Simulation summary

According to r²SCAN+rVV10 shifted to the HSE06 gap, FrAmCl6 (R-3m) has an ordinary refractive index at 589 nm of 2.46 and a refractive index n_c at 589 nm of 2.72.

According to r²SCAN shifted to the HSE06 gap, La3ScO6 (Cmc2_1) has an index of refraction for a-polarized light (589 nm) of 2.00, a refractive index at 589 nm for light polarized along b of 2.00 and a refractive index n_c at 589 nm of 2.02.

According to r²SCAN+U shifted to the HSE06 gap, CdCoP2O7 (P1) has a principal refractive index at 589 nm (20° from a) of 1.72, a n(589 nm) at 19° from c of 1.75 and a refractive index at 589 nm in a direction 24° from the b axis of 1.75.

At the r²SCAN+rVV10 shifted to the HSE06 gap level, C15H12N4O4S (P-1) shows a principal refractive index at 589 nm (22° from a) of 1.68, a refractive index at 589 nm in a direction 40° from the b axis of 2.00 and a n(589 nm) at 43° from c of 2.33.

At the r²SCAN shifted to the HSE06 gap + spin-orbit coupling level, NaAt·2H2O (P-1) shows a refractive index at 589 nm in a direction 14° from the b axis of 1.77, a principal refractive index at 589 nm (12° from a) of 1.80 and a refractive index at 589 nm nearly normal to the ab plane of 1.82.

According to r²SCAN+rVV10 shifted to the HSE06 gap, KICl2 (P21/c) has a principal refractive index at 589 nm (39° from a) of 1.91, a refractive index at 589 nm for light polarized along b of 1.99 and a n(589 nm) at 22° from c of 2.06.

According to r²SCAN shifted to the HSE06 gap, Zn2P3Cl (C2/c) has a principal refractive index at 589 nm (11° from a) of 2.86, a refractive index at 589 nm for light polarized along b of 2.90 and a n(589 nm) at 21° from c of 3.11.

According to r²SCAN+rVV10 shifted to the HSE06 gap, Ta3SeI7 (P6_3mc) has an ordinary refractive index at 589 nm of 3.00 and a refractive index n_c at 589 nm of 2.48.

At the r²SCAN+rVV10 shifted to the HSE06 gap level, C8H5Cl2NO2S4 (P-1) shows a refractive index at 589 nm in a direction 36° from the b axis of 1.86, a principal refractive index at 589 nm (43° from a) of 1.90 and a n(589 nm) at 12° from c of 2.43.

According to r²SCAN shifted to the HSE06 gap, Cd2(SO4)(OH)2 (C2/c) has an index of refraction for a-polarized light (589 nm) of 1.68, a refractive index at 589 nm normal to the ab plane of 1.70 and a refractive index at 589 nm for light polarized along b of 1.71.

According to r²SCAN shifted to the HSE06 gap, Na3BiMg2O6 (C2/m) has a refractive index at 589 nm normal to the ab plane of 1.83, a refractive index at 589 nm for light polarized along b of 1.92 and an index of refraction for a-polarized light (589 nm) of 1.93.

At the r²SCAN+U shifted to the HSE06 gap level, K2AgNiCl6 (I4/m) shows an ordinary refractive index at 589 nm of 2.34 and a refractive index n_c at 589 nm of 1.29.

According to r²SCAN+rVV10 shifted to the HSE06 gap, Rb6BiSb (P-6m2) has an ordinary refractive index at 589 nm of 2.22 and a refractive index n_c at 589 nm of 2.57.

At the r²SCAN+U shifted to the HSE06 gap level, La2MgCrO6 (P-1) shows a n(589 nm) at 38° from c of 2.13, a principal refractive index at 589 nm (25° from a) of 2.29 and a refractive index at 589 nm in a direction 27° from the b axis of 2.31.

At the r²SCAN shifted to the HSE06 gap level, Ba5ZrN4F2 (Amm2) shows an index of refraction for a-polarized light (589 nm) of 2.59, a refractive index at 589 nm for light polarized along b of 2.66 and a refractive index n_c at 589 nm of 2.44.

At the r²SCAN+rVV10 shifted to the HSE06 gap level, MgUI6 (P-31m) shows an ordinary refractive index at 589 nm of 2.12 and a refractive index n_c at 589 nm of 2.19.

At the r²SCAN shifted to the HSE06 gap level, TlUO2(HSeO3)(SeO3) (P2_1/c) shows a n(589 nm) at 15° from c of 1.86, a principal refractive index at 589 nm (22° from a) of 1.91 and a refractive index at 589 nm for light polarized along b of 1.96.

According to r²SCAN+U shifted to the HSE06 gap, Na3Sr2UO6 (C2/m) has a refractive index at 589 nm normal to the ab plane of 1.78, an index of refraction for a-polarized light (589 nm) of 1.85 and a refractive index at 589 nm for light polarized along b of 1.85.

At the r²SCAN shifted to the HSE06 gap level, RbNa2AgF8 (P-1) shows a RI (λ = 589 nm, close to the ac-plane normal) of 1.68, a n(589 nm) at 14° from c of 1.74 and a principal refractive index at 589 nm (20° from a) of 1.84.

At the r²SCAN shifted to the HSE06 gap level, inverse spinel MgGa2O4 (Imma) shows an index of refraction for a-polarized light (589 nm) of 1.84, a refractive index at 589 nm for light polarized along b of 1.85 and a refractive index n_c at 589 nm of 1.85. Experimentally, MgGa2O4 (spinel, Fd-3m) has a refractive index of 1.869 (single crystal, at 800 nm, ellipsometry).

At the r²SCAN shifted to the HSE06 gap level, Ca3Cu3(AsO4)4 (P21/c) shows a principal refractive index at 589 nm (11° from a) of 1.74, a refractive index at 589 nm for light polarized along b of 1.80 and a n(589 nm) at 16° from c of 1.82.

According to r²SCAN+U shifted to the HSE06 gap, NbVO4 (P21/c) has a n(589 nm) at 40° from c of 2.56, a refractive index at 589 nm for light polarized along b of 2.62 and a principal refractive index at 589 nm (40° from a) of 2.70.

According to r²SCAN shifted to the HSE06 gap, CaCO3 (Ama2) has an index of refraction for a-polarized light (589 nm) of 1.70, a refractive index at 589 nm for light polarized along b of 1.53 and a refractive index n_c at 589 nm of 1.67. When CaCO3 (calcite, R-3c) is measured, the refractive index is 1.6545 (single crystal, at 656.3 nm, in the basal plane, 298 K, relative to air) and the refractive index is 1.4864 (single crystal, along c, extraordinary ray).

According to r²SCAN+rVV10 shifted to the HSE06 gap, KBaAsS4 (P2_1/m) has a n(589 nm) at 47° from c of 2.14, a principal refractive index at 589 nm (29° from a) of 2.19 and a refractive index at 589 nm for light polarized along b of 2.20.